Computed values

PBEsol + Landauer transport gives the L12 Al3Sc(111) / 4 atomic planes of W2N (fcc metal with ordered N in half of its octahedral holes)(001) / L12 Al3Sc(111) junction (listed from the bottom up, matched at 3:5:3 surface cells, strained by up to 3.1%, close-packed rows parallel, the two leads twinned) (remark: the same calculation in r2SCAN missed its lab check on sharp joins of pure metals; an idealized interface) a specific resistance of 4.52 fΩ m², an electron reflection coefficient R (mean) of 71.1 % and a ballistic Landauer conductance per unit area of 0.1572 ×10¹⁵ S/m². ωB97M-V without VV10//ωB97X-D3(BJ) predicts that gaseous CH2BrI (name: bromoiodomethane) has a μ of 1.29 D. DD-PBE0 gives F_O in amorphous In-Ga-Zn-O (In:Ga:Zn = 5:1:6) (at an O site originally bonded to In at 1.99 Å, In at 2.19 Å, In at 2.20 Å, In at 2.24 Å) (remark: a learned potential made the glass; not checked against measurements; one site in one model) an energy of reaction of ½F₂ with the oxygen vacancy of charge 0 to give a filled site of charge +1 (Fermi level at the bottom of the conduction band, negative if energetically favourable) of -3.00 eV and an energy of reaction of ½F₂ with the oxygen vacancy of charge +2 to give a filled site of charge +1 (Fermi level at the bottom of the conduction band, negative if energetically favourable) of -3.60 eV. transition-state theory with Eckart tunneling on ωB97M-V//ωB97X-D3(BJ) gives the gas-phase protolysis CoCp2 + CH3OH → Co(CH3O)Cp + CpH (remark: this method missed its lab check on rates; needs a change of spin, so may be far slower) a log₁₀(k_∞/cm³ molecule⁻¹ s⁻¹) at 100 °C for the quartet pathway of -23.0, a log₁₀(k_∞/cm³ molecule⁻¹ s⁻¹) at 200 °C for the quartet pathway of -20.9, a log₁₀(k_∞/cm³ molecule⁻¹ s⁻¹) at 300 °C for the quartet pathway of -19.5 and a log₁₀(k_∞/cm³ molecule⁻¹ s⁻¹) at 400 °C for the quartet pathway of -18.5. ωB97M-V//ωB97X-D3(BJ) predicts that gaseous V(SH)⁺ (cation of: (sulfanyl)vanadium) has a multiplicity of the electronic ground state of 4. r2SCAN+rVV10 predicts that one Fe atom on free-standing monolayer 1H-WS2 with one W vacancy (where it lands) (remark: this method missed its lab check) has a distance of the atom from the monolayer mid-plane of 0.00 Å. RPBE on rescaled rev-vdW-DF2 geometries gives Si-terminated NbSi₂(101̄2) with one Nb atom 0.7 Å below the surface replaced by B (B relaxes off the site) (remark: the same calculation in rev-vdW-DF2 missed its lab check on pure metals; metastable, as the impurity lies over 1 eV lower away from the site; reference state: metastable, as the impurity lies lower away from the site) an impurity segregation energy, E(this site) − E(same site type 4.1 Å deep) of -1.60 eV. HSE06 ΔSCF on r2SCAN+rVV10 geometries predicts that a Cl atom (in CH3AlCl; bonded to Al; accepting 3 H bonds from N) of the adsorbed product of the step N-H* + AlMe2Cl → N-AlMeCl* + CH4 on NH₂/H-terminated AlN(101̄0) (one NH₂ on each top-layer Al, one H on each top-layer N) (coverage 1.08 per nm²) (remark: not checked against measurements; the product may have lower forms) has a core-level Cl 2p3/2 binding-energy shift (relative to Cl bonded to Al in gaseous AlMe2Cl) of -2.09 eV. r2SCAN+rVV10 predicts that one Ne atom on free-standing monolayer h-BN with a four-atom hole (one N and its three neighbours) whose 6 rim atoms are replaced by O (at the transition state for passing through) (remark: within the noise) has an imaginary wavenumber of the unstable mode along the path with the membrane kept stationary of 95 cm⁻¹. ωB97M-V//ωB97X-D3(BJ) gives gaseous GaH2(OMe2) (name: (dimethyl ether)dihydridogallium) (remark: not checked against measurements) an adiabatic electron affinity for forming the anion as weakly bound fragments of 0.91 eV. r2SCAN+rVV10 gives the band of the O-H stretch of OH bonded to two Al (the lower in wavenumber of 2 such; one mode per cell) at the reacting site before the step O-H* + SiMe3Cl → O-SiMe3* + HCl on hydroxylated α-Al2O3(0001), with 15.3 bridging OH per nm² (1.4 nm² cell) (remark: such values missed their lab check in r2SCAN+rVV10) a vibrational frequency in the harmonic approximation of 3806 cm⁻¹, an anharmonic frequency (Morse estimate) of 3619 cm⁻¹ and an ω_harm (D in place of H) of 2769 cm⁻¹. ωB97X-D3(BJ) predicts that gaseous Ta(OEt)3 (name: triethoxotantalum) has a Ta(center)–O(ligand) distance of 1.854 Å and an O–Ta–O angle of 120 deg. rev-vdW-DF2//r2SCAN+rVV10 predicts that the reaction Zr(acac)* + F* + Sn(acac)2(g) → Zr(acac)2* + SnF(acac)(g) at a top Zr atom (originally bonded to 6 F) on β-ZrF₄(100) surface (1.54 nm² cell) (remark: not checked against measurements; crowded by its periodic images) has a ligand uptake energy (negative = exothermic) of -0.40 eV. rev-vdW-DF2//r2SCAN+rVV10 gives the etch step (*Si)Ge(OH)3 + H2O(g) → *SiH + Ge(OH)4(g) (H2O breaking the last Ge-Si back bond; once the site has reacted with 2 H2O) on Si₀.₅Ge₀.₅(100)(2×1) with two H per dimer (one on each atom) (at the Ge that starts bonded to O at 1.78, O at 1.79, O at 1.80 and Si at 2.39 Å, whose 2.39 Å bond breaks, 1.22 nm² cell) (remark: r2SCAN+rVV10 missed its lab check on barriers; a higher saddle may lie on the way; may include the relief of strain in an etched pit; one random arrangement of the alloy; the saddle covers only part of the step) an E(TS) − E(adsorbed products) of 1.67 eV. r2SCAN+rVV10 predicts that a freestanding (101)-oriented Hf₀.₅Zr₀.₅O₂ thin film 12 cation layers thick, cut from the ferroelectric orthorhombic Pca2_1 phase (polar axis c, Hf and Zr in alternate planes, bare) (remark: not checked against measurements; it may have no barrier to the lower form; only metastable) has a normalised mid-film polar displacement δ/δ_bulk along the bulk displacement direction of 58 %, an abs. IP polar displacement, cations vs. anions, film center of 0.170 Å and a relative cation–anion displacement at the centre of the film (positive for cations shifted towards the positive surface) of 0.062 Å. r2SCAN+rVV10 gives a complex of Mg-for-Al and Hf-for-Al substitutions at a (112̄0)-plane 180° domain wall in the wurtzite phase of AlN (the armchair inversion boundary, charge 0, defect at (0.333, 0.667, 0) and (-0.667, -0.333, 0) of the non-polar parent's cell, one defect per 107 Å² of wall) a shortest bond distance around Hf in the more stable domain of 1.97 Å and a QTAIM (Bader) net charge of Hf in its favored domain of 2.32 e. r2SCAN+rVV10 gives a freestanding (011)-oriented HfO₂ thin film 8 cation layers thick, cut from the ferroelectric orthorhombic Pca2_1 phase (polar axis c, with 4 H2O taken up on each face per 37 Å² cell) (remark: not checked against measurements; includes the effect of the field from its faces' net charge) a half the slab's total excess 2D stress along the 5.22 Å lattice vector (tensile positive) of -1.52 N/m, a surface excess stress per side of the slab, at right angles to the 5.22 Å cell axis (negative if compressive) of -2.02 N/m and an absolute excess shear stress per surface along the 5.22 Å lattice vector of 0.18 N/m. PW6B95-D3(BJ)//ωB97X-D3(BJ) gives the gas-phase reaction SiCl(CH3)3 + Si(OH)(OSiH3)3 → Si(CH3)3(OSi(OSiH3)3) + HCl (second reactant: a molecular model of a lone silanol; surface modeled: silica) (remark: not checked against measurements) a ΔH‡ (298 K, singlet path, vs. separated reactants) of 93.0 kJ mol⁻¹. HSE06 predicts that an O vacancy with 2 N in place of 2 O beside it near the interface of amorphous Al2O3 on amorphous InGaZnO4 (1.2 Å into the amorphous Al2O3 from interface 1) (remark: one site in one model; this method missed its lab check) has an isotropic 14N hyperfine parameter at the most spin-polarized atom in charge state +2 of 14.7 MHz. optB88-vdW//rev-vdW-DF2 predicts that the reaction AlCpCl* → Al(Cp)* + Cl* on Al/Ir-terminated IrAl(110) (remark: this method puts whole depositions too far uphill) has a ΔE_rxn (species adsorbed separately) of 0.62 eV. r2SCAN with a full core hole predicts that an O atom (neighbours Zn at 2.04 Å (which has 4 O), Zn at 2.07 Å (4 O), In at 2.15 Å (5 O), In at 2.21 Å (6 O); 2.74 Å from the defect) at an O vacancy (charge 0; the missing O was bonded to 2 In and 2 Zn; nearest metals Zn at 1.6 Å, In at 2.0 Å, Zn at 2.1 Å, In at 2.3 Å and Zn at 3.4 Å) in a-InZnO (In:Zn = 1:1) (remark: such values missed their lab check; a learned potential made the glass; it may ionize in a larger cell) has an O K-edge NEXAFS onset shift referenced to the same atom without the defect of -0.35 eV and a defect-induced shift of the same atom's O K-edge absorption centroid of -0.17 eV. HSE06-D3(BJ)//r2SCAN+rVV10 predicts that the reaction Zr* + F* + SiCl4(g) → ZrCl* + SiFCl3(g) at a top Zr atom (originally bonded to 6 F) on β-ZrF₄(100) surface (1.54 nm² cell) (remark: not checked against measurements) has a ligand uptake energy (negative = exothermic) of -0.26 eV. rev-vdW-DF2 gives Al(C₂H₅)I(ads) → AlI(ads) + C₂H₅(ads) on γ-TiAl(110) with Al termination an Al-C bond length in the transition state (breaking bond) of 2.64 Å, a magnitude of the imaginary vibrational wavenumber at the saddle point, slab kept rigid of 48 cm⁻¹, a net adsorbate charge at the transition state from Bader analysis of -0.99 e and a zero-point energy contribution to the forward activation barrier of -0.02 eV. r2SCAN+rVV10 gives SiHMe3 adsorbed on bare bixbyite In2O3(111) (coverage 0.56 per nm², intact) (remark: not checked against measurements; at best metastable, as a reacted form is lower in r2SCAN+rVV10) a binding energy to the surface (negative if bound) of -0.83 eV.